Simulation summary

zinc blende cadmium telluride in F-43m, Ti at an interstitial site (Ti$_{i}$) by r2SCAN+rVV10 -> closest titanium–tellurium distance, charge state +3 2.74 angstrom, closest titanium–cadmium distance, charge state +2 3.08 angstrom, closest titanium–cadmium distance, charge state +1 2.99 angstrom